Computed values

We ran r2SCAN+rVV10//rev-vdW-DF2 on (CH3)2NNH2* → N(CH3)2* + NH2* on Ru(0001) (remark: the same calculation in rev-vdW-DF2 missed its lab check) and found that its activation barrier from the adsorbed reactant is 0.44 eV and its energy of the transition state relative to the gas-phase reactant is -1.63 eV.